DFT results

[r²SCAN] Rb (space group I4/mmm): lattice constant a = 5.848 Å, lattice constant c = 5.553 Å, density = 1.495 g/cm³, mean distance to the nearest neighbour = 4.981 Å, shortest distance between two atoms = 4.981 Å [measured: Rb (Im-3m): density 1.53 g/cm³ (at STP)]
[r²SCAN+rVV10] TlCaSCl (space group R3m), freestanding sheet, 2 monolayers: mean electron effective mass = 0.90 electron masses
[LDA] Ni₂ZrCaSb₂(112̄0) slab (space group R3m), t_film = 8.7 Å (remark: doubtful: it includes the strain energy of another functional's geometry): surface energy = 1.52 J/m²
[r²SCAN] Sc2ZrZn (space group P4/mmm): calculated band gap = 0.00 eV
[r²SCAN+D3(BJ)] CuK₂P (space group Cmcm), neutral Cu-site vacancy (V(Cu)), 32 atoms per supercell, pure elements as reference: formation energy = 1.36 eV
[BLYP] Sc₃YC₂S₂ (space group P3m1) (remark: doubtful: it includes the strain energy of another functional's geometry): formation energy = -1.52 eV per atom
[r²SCAN+SOC] BaSr4Ca4 (space group I4/mmm), neutral Ba-on-Sr antisite, 27-atom cell, from the pure elements (remark: doubtful: it includes the strain energy of another functional's geometry): formation energy = 0.06 eV
[rev-vdW-DF2] InPdTiZr(110) slab (space group P4mm), t_film = 6.4 Å (remark: doubtful: it includes the strain energy of another functional's geometry): surface energy = 1.52 J/m²
[PBEsol] Mn₄UP₂(001) slab (space group P4₂/mnm), t_film = 7.1 Å: density of states within about 0.2 eV of the Fermi level = 1.346 states/eV per atom, spin polarisation near the Fermi level = 23.80 %, largest spin moment on one atom = 2.330 μB
[PET-OMat-S (machine-learned potential)] rhombohedral Sb (space group R-3m), Zr substituting for Sb, 1 in 54: substitution energy = 0.37 eV
[PBEsol] Ga₃InP₂As₂ (space group P3m1), neutral Ga-site vacancy (V(Ga)) (next to 3 As and 1 P), 32 atoms/cell (remark: doubtful: the moment doesn't fit the electron count, so bands are partly filled on this k-mesh): calculated gap between filled and empty levels = 0.000 eV
[HISS] Fe₂GdB₂(100) slab (space group I4/mmm), t_film = 5.4 Å: calculated band gap = 0.00 eV
[HSE06] NaRb₂P(101̄0) slab (space group P6₃/mmc), t_film = 18.2 Å (remark: doubtful: it includes the strain energy of another functional's geometry): surface energy = 0.43 J/m²
[HSE06] Ta7Cr6 (space group R-3m), (10-11) surface, 12.6 Å film: work function = 4.09 eV
[r²SCAN] ramsdellite-type titania, Cr dopant on a Ti site (Cr(Ti)), 1 out of 8: substitution energy = 3.88 eV
[HSE06] ReMoS₄, neutral Mo-site vacancy (V(Mo)) (site 1 of 2) in a sheet, 36 atoms/cell (remark: doubtful: a missing or small moment may come from starting with too little spin, or none): work function = 5.12 eV